Simulation summary

compound  symmetry  system  method  result  measured
claudetite (arsenic trioxide)  P2$_1$/c  -  PBE+D3(BJ)  theoretical band gap E$_g$ 3.80 eV  band gap = 4.0 eV (monoclinic)
Pb3SSeTe  P3m1  Bi substituting for Te, 1 in 4  PBE  substitution energy 1.71 eV  -